Calculated properties

According to LAK, Cd1 Sn3 Te4 in Pm-3m has a ΔH_mix relative to SnTe (Fm-3m) and CdTe (Fm-3m) of -1.321 meV atom⁻¹.